compound & case & method & remark & result \\
\hline
α-cristobalite SiO$_2$ (101) with silanol number α$_{OH}$ = 4.9 nm⁻² (single silanols) & O atom (in C6H20HfN3O3Sn; bonded to H and Hf; one of 2 alike) of the adsorbed product of the step Hf-O-H* + Sn(NMe2)4 → Hf-O-Sn(NMe2)3* + HNMe2 (earlier: HfCl4 binds at O-H and loses Cl as HCl, then H2O replaces the grafted group's Cl with OH, releasing HCl (three times)), coverage 0.61 per nm² & PBEsol ΔSCF on r2SCAN+rVV10 geometries & its lab check passed, but had no case like this; the product may have lower forms & binding energy E$_b$ of the oxygen 1s level with respect to the vacuum level of the surface without adsorbates (calibrated to one measured line) 537.43 eV; ΔE$_B$(O 1s) relative to the substrate line -0.51 eV \\
bare α-Al2O3(0001) & surface O atom (bonded to H and 3 Al; 0.1 Å below the adsorbate-free surface's top heavy atom) beside reacted HCl (split into Cl (on Al) and H (on O)), coverage 0.73 per nm² & PBEsol ΔSCF on r2SCAN+rVV10 geometries & its lab check passed, but had no case like this; other products may be lower & binding energy E$_b$ of the oxygen 1s level with respect to the vacuum level of the surface without adsorbates (calibrated to one measured line) 537.95 eV; ΔE$_B$(O 1s) relative to the substrate line 2.49 eV \\
OH-terminated m-HfO$_2$(-111) (terminal OH: 2.3 nm⁻², bridging OH: 2.3 nm⁻²) & surface O atom (bonded to 3 Hf, and to Hf of the adsorbate; 1.2 Å below the adsorbate-free surface's top heavy atom) beside the adsorbed product of the step O-Hf(NEtMe)3* + O3 → O-Hf(NEtMe)2(NMeCHMe-OOOH)* (earlier: Hf(NEtMe)4 binds at O-H and loses NEtMe as HNEtMe), coverage 0.76 per nm² & r2SCAN ΔSCF on r2SCAN+rVV10 geometries & its lab check passed, but had no case like this; the product may have lower forms & binding energy E$_b$ of the oxygen 1s level with respect to the vacuum level of the surface without adsorbates (calibrated to one measured line) 535.21 eV; ΔE$_B$(O 1s) relative to the substrate line 0.01 eV; initial-state contribution to the O 1s core-level shift relative to the substrate peak 0.03 eV; screening component of the substrate-referenced oxygen 1s binding-energy shift -0.02 eV \\